We ran r2SCAN on BaSrO2 in P4/mmm and found that its volume is 19.4 Å³/atom.
We ran r2SCAN on Li2MgCr2O8 in P-3 and found that its volume is 12.5 Å³/atom.
When ferric hydroxide (Fe(OH)$_{3}$) in No. 7 is calculated with r²SCAN+U+rVV10, the volume is 7.9 Å³/atom.
When Li2MnH4 in I4/mmm is calculated with r2SCAN, the volume is 9.1 Å³/atom.
We ran r²SCAN+rVV10 on MnFePt$_{2}$ in No. 123 and found that its volume is 14.1 Å³/atom.
We ran PBEsol on Rh$_{2}$PdSn in No. 225 and found that its volume is 15.2 Å³/atom.
We ran r2SCAN on La3Pd3GaP2 in P63/mmc and found that its volume is 21.9 Å³/atom.
When MgNi$_{3}$B$_{2}$ in No. 191 (spin polarization neglected) is calculated with r2SCAN, the volume is 10.1 Å³/atom.